DFT results

1. BaIr4B4 (P42/n, no. 86): DFT (r2SCAN) net magnetization 0.00 μB/atom